Task: estimate the ωB97M-V/SMD//B3LYP-D4 result for the H₃PO₄-facilitated splitting of the Si–N linkage of SiF₃-NHSi(NH₂)₃ (a molecular model of silicon nitride) by water in aqueous media (microsolvated by 3 extra waters, 1 mol/L etchant, associative route) (remark: this method missed its lab check).
Answer: relative Gibbs energy of the pre-reactive complex (25 °C, separated reactants as zero) -3.5 kJ/mol, Gibbs free energy of the first transition state (Si-O bond formation) relative to the separated reactants at 25 °C 11.1 kJ/mol, free-energy difference at 25 °C (first intermediate, an adduct, minus separated reactants) -2.2 kJ/mol, Gibbs energy ΔG of transition state 2 (transfer of hydrogen) relative to the infinitely separated reactants at 25 °C 3.8 kJ/mol, G_rel of intermediate 2 (adduct, 25 °C, reference: reactants at infinite separation) -43.2 kJ/mol and G_rel of the 3rd TS (H transfer, T = 25 °C, zero at separated reactants) -22.3 kJ/mol

Task: estimate the LC-ωPBE-D3(BJ)/SMD//B3LYP-D4 result for H₂O₂/HF oxidation of the Si-Si bond in SiH(OSiH₃)₂-SiH₃, a cluster model of the native oxide on silicon, in water (3 more explicit waters, c(etchant) = 1 mol/L, etchant preassembled, oxidation in one step) (remark: this method missed its lab check).
Answer: relative Gibbs energy of the pre-reactive complex (25 °C, separated reactants as zero) 33.3 kJ/mol, TS free energy vs. isolated reactants (2 new Si-O bonds, Si-Si and O-O cleaved, 4 H transfers) at 25 °C 126.9 kJ/mol and relative Gibbs energy of the post-reaction complex (25 °C, separated reactants as zero) -516.9 kJ/mol